DFT results

At the LAK level, ordered PbGe0.5Si1.5C3 (P31m, no. 157) (remark: doubtful: it includes the strain energy of another functional's geometry) shows an alloy formation enthalpy from the P3m1 parent compounds GeSiC2 and PbSiC2 of -1.521 meV/atom.